Calculated properties

Calculations on Au on Hf's site in monoclinic HfO2 (space group P21/c) (charge +2, spin 1/2, about C1 symmetry, nucleus: Au with 6 O at 1.96 to 2.07 Å, part of the defect, 2.86 Å from the atom with the most spin) with PBEsol on HSE06 geometries yield a spin-up minus spin-down electron count in the atom's Voronoi cell of -0.003 electrons.